First-principles data

1. Sc-doped InP (F-43m, 3.1×10²⁰ cm⁻³, 1.56% of In sites substituted), neutral dopants in a periodic supercell, lattice constants fixed at the undoped r2SCAN+rVV10 values, without SOC: TASK on r²SCAN geometries (remark: not checked against measurements) ε̄ − EV of the second-lowest Sc d level in the conduction band 2.98 eV, E − EV at the bottom of the second-lowest Sc d conduction-band level 2.95 eV, top of the second-lowest Sc d sub-band lying in the conduction band relative to the valence band maximum 3.16 eV, occupancy of the next-lowest Sc d level in the conduction band 0.0 %, second-lowest Sc d conduction-band level weight on Sc 52 %